a-Se$_{0.68}$Ge$_{0.32}$ was studied in r2SCAN with HSE06's shift (remark: a learned potential made the glass), where its refractive index (1550 nm) equals 2.484.

amorphous Sb40Se47S13 was studied in r2SCAN with HSE06's shift (remark: a learned potential made the glass), where its refractive index (1550 nm) equals 3.222.

amorphous silicon magnesium oxynitride (Mg/(Si+Mg) = 0.14, N/(N+O) = 0.69) was studied in r2SCAN with HSE06's shift (remark: a learned potential made the glass), where its calculated Tauc bandgap E$_{g}$ equals 4.77 eV and its refractive index (633 nm) equals 1.882.

a-Si$_{0.5}$B$_{0.34}$Al$_{0.16}$O$_{1.75}$ was studied in r2SCAN with HSE06's shift (remark: a learned potential made the glass), where its calculated Tauc bandgap E$_{g}$ equals 7.42 eV and its refractive index (633 nm) equals 1.477.